Calculated properties

Task: estimate the GGA-PBEsol result for the (100) surface of Ta4N5 (I4/m) (3.4 Å film).
Answer: workfunction 3.1 eV

Task: estimate the GGA-PBEsol result for a (100) slab of MnPrSi (P4/nmm) (3.9 Å thin film).
Answer: workfunction 3.0 eV

Q: What does HSE give for a (101) slab of Ti₃Sb (I4/mcm) (9.3 Å thin film)?
A: The workfunction is 3.6 eV.

Task: estimate the GGA-PBEsol result for a (101̄0) slab of NiMg (P6₃/mmc) (4.3 Å thin film).
Answer: workfunction 3.8 eV